Computed values

crystal; system; theory; remark; enthalpy relative to the separated reactants at 298 K [kJ mol⁻¹]
reactant complex of the gas-phase protolysis MoO2Br2 + (CH3)2NNH2 → MoO2(CH3N(CH3)NH)Br + HBr; multiplicity: singlet; PW6B95-D3(BJ)//ωB97X-D3(BJ); not checked against measurements; -79.6
gas-phase Rh(CH₂CHCH₂)₃···Al(CH₃)₃ adduct formed prior to ligand exchange to Rh(CH₂CHCH₂)₂(CH₃) and Al(CH₂CHCH₂)(CH₃)₂; multiplicity: singlet; r²SCAN-D4//ωB97X-D3(BJ); not checked against measurements; -28.7